First-principles data

low-density a-InGaZnO4 (ρ = 5.24 g/cm³), O atom (bonded to 1 In and 2 Ga; 3.86 Å from the defect) at interstitial H (charge -1; as H on metal; nearest metals In at 1.8 Å, Zn at 2.0 Å, Zn at 2.4 Å, Zn at 2.5 Å and In at 3.2 Å) / r2SCAN (remark: not checked against measurements; a learned potential made the glass; usually not the lowest form at this charge; without the cell's charged background, about 0.2 eV higher per unit of positive charge; with the core hole its sign may differ) / initial-state contribution to the O 1s binding energy shift from the average over O atoms in the defect-free film: 0.13 eV / initial-state O 1s core-level binding energy shift relative to the same atom in the defect-free structure: -0.12 eV